{"formula": "SnSiGe", "sg": "Cm, No. 8", "xc": "RPBE", "remark": "doubtful: it includes the strain energy of another functional's geometry", "SnSi2–SnGe2 mixing energy (C2/m endmembers as reference) [meV/atom]": 16.77}